First-principles data

At the rev-vdW-DF2 level, trigonal SrSnF6 (P-31c) shows a total magnetic moment per atom of 0.0 μB per atom.
At the DFT-r2SCAN level, Al2Si6C7O (Pmc21) shows a total magnetic moment per atom of 0.0 μB per atom.
According to DFT-r2SCAN, Mo11TcGe12Si12 (Amm2) has a total magnetic moment per atom of 0.0 μB per atom.
At the HSEsol level, monoclinic Hg2SO3F4 (P21/c) shows a total magnetic moment per atom of 0.0 μB per atom.
According to DFT-r2SCAN, orthorhombic Si5O4N4 (Pmc21) has a total magnetic moment per atom of 0.0 μB per atom.
At the r²SCAN+rVV10 level, rhombohedral K2LiTe (R3m) shows a total magnetic moment per atom of 0.0 μB per atom.
At the r²SCAN+rVV10 level, tetragonal Mg3In2SnTe8 (P-4) shows a total magnetic moment per atom of 0.0 μB per atom.
At the r²SCAN+U+rVV10 level, rhombohedral NaBi2FeO6 (R3) shows a total magnetic moment per atom of 0.0 μB per atom.
According to DFT-r2SCAN, rhombohedral SbB4As3O16 (R3) has a total magnetic moment per atom of 0.0 μB per atom.
According to DFT-r2SCAN, trigonal BaZnS2 (P3121) has a total magnetic moment per atom of 0.0 μB per atom.
According to DFT-r2SCAN, Mg24Pt15Zn10 (R3m) has a total magnetic moment per atom of 0.0 μB per atom.
According to DFT-r2SCAN, La2B8O15 (P2/c) has a total magnetic moment per atom of 0.0 μB per atom.
At the DFT-r2SCAN level, cubic IrPtZnAl (F-43m) shows a total magnetic moment per atom of 0.0 μB per atom.
According to r²SCAN+rVV10, Li3Ba3Sm2ScO9 (C2221) (remark: 4f moments left out) has a total magnetic moment per atom of 0.0 μB per atom.
At the r²SCAN+U level, rhombohedral LiLa2FeO6 (R-3) shows a total magnetic moment per atom of 0.0 μB per atom.
At the DFT-r2SCAN level, cubic Ta3Co2Si (Fd-3m) shows a total magnetic moment per atom of 0.3 μB per atom.